Zr3Te, (110) film, about 10 Å thick, with S for the outermost Te / GGA-PBEsol / mean density of states in a window of roughly ±0.2 eV centred on EF 1.319 states/eV per atom